Simulation summary

Task: estimate the HSE06 result for the (11$\bar{2}$0) surface plane of BaScIrO$_{6}$ in P312, #149 (film 8.0 angstroms in thickness).
Answer: magnetic moment 0.1 μ_B/atom

Task: estimate the r²SCAN result for IrCo$_{2}$Ni$_{2}$Al$_{5}$ in P4mm, #99.
Answer: magnetic moment 0.1 μ_B/atom

Q: What does GGA-PBEsol give for ThCo$_{2}$P$_{2}$ in P4/nmm, #129?
A: The magnetic moment is 0.1 μ_B/atom.

Task: estimate the GGA-PBEsol result for the (100) surface plane of MnFe$_{3}$Co$_{2}$ in Cmmm, #65 (film 7.9 angstroms in thickness).
Answer: magnetic moment 2.2 μ_B/atom

Task: estimate the r²SCAN+rVV10 result for the (001) surface plane of V$_{10}$Mn in C2/m, #12 (film 4.9 angstroms in thickness) (remark: doubtful).
Answer: magnetic moment 0.7 μ_B/atom

Task: estimate the HSE06 result for CoTeBr in Pmmn.
Answer: magnetic moment 0.1 μ_B/atom

Q: What does GGA-PBEsol give for MnTe in F-43m?
A: The magnetic moment is 2.4 μ_B/atom.

Task: estimate the BEEF-vdW result for Mn$_{2}$FePdNi$_{2}$ in P4mm, #99.
Answer: magnetic moment 2.0 μ_B/atom

Task: estimate the r²SCAN result for MnCo2Pd3Ni9 in Cm.
Answer: magnetic moment 1.0 μ_B/atom

Q: What does HSE06 give for Cs$_{2}$RhF$_{4}$Cl$_{2}$ in I4/mmm, #139?
A: The magnetic moment is 0.1 μ_B/atom.

Q: What does HSE06 give for the (101) surface plane of TaCo$_{8}$ in I4/mmm, #139 (film 9.6 angstroms in thickness)?
A: The magnetic moment is 1.5 μ_B/atom.

Task: estimate the r²SCAN+rVV10 result for the (001) surface plane of TiMnO$_{4}$ in P2/c, #13 (film 4.9 angstroms in thickness) (remark: not the ground state).
Answer: magnetic moment 0.5 μ_B/atom

Task: estimate the GGA-PBEsol result for the (010) surface of GdSn2 in Cmcm (8.1 Å film).
Answer: magnetic moment 2.4 μ_B/atom

Q: What does r²SCAN give for the (010) surface plane of ZnVO$_{3}$ in Cmcm, #63 (film 5.1 angstroms in thickness)?
A: The magnetic moment is 0.2 μ_B/atom.

Q: What does HSE06 give for Rb$_{2}$IrO$_{2}$F$_{4}$ in C2/m, #12?
A: The magnetic moment is 0.1 μ_B/atom.

Q: What does HSE06 give for the (11-20) surface of CrTiSiN in R3m (8.7 Å film)?
A: The magnetic moment is 0.7 μ_B/atom.